DFT results

Q: What does r2SCAN+rVV10 give for Ti(OiPr)4 adsorbed on bare GaAs(110) (coverage 0.55 × 10¹⁴ cm⁻², molecular state)?
A: The shortest bond from adsorbate Ti to surface As is 2.84 Å, the shortest bond from adsorbate O to surface Ga is 2.05 Å, the largest change in Ti-O bond length on adsorption is 0.145 Å and the largest change in C-O bond length on adsorption is 0.057 Å.